Simulation summary

Within HSE06, LaPd5Al4 (P4/mmm, No. 123) is found to have a theoretical bandgap of 0.0 eV.